Computed values

| Crystal | Symmetry | Theory | Result |
|---|---|---|---|
| P1 S4 Sr1 Tl1 | #62 | r2SCAN+rVV10 | B/G ratio 2.38; P-wave velocity V_P 3.23 km/s; speed of sound (transverse waves) 1.68 km/s; Debye sound velocity v_D 1.88 km/s; Debye temperature θ_D 190 K; amorphous limit of the lattice thermal conductivity 0.42 W/mK |
| C8H12O2 | #4 | r2SCAN+rVV10 | G 6.1 GPa; Young's modulus E 15.7 GPa; ν 0.30; crystal density 1.32 g/cm^3; hydrostatic bulk modulus 12.1 GPa; A^U 4.5 |
| Al2 Eu3 P4 | #15 | r2SCAN | C44 29.3 GPa; C55 32.9 GPa; C66 39.2 GPa; C15 -4.7 GPa; C25 2.2 GPa; C35 13.9 GPa |
| SmMg2H7 | P41212 | r2SCAN | m_e* (∥ ab) 1.1 m₀; conduction-band effective mass along c 1.9 m₀ |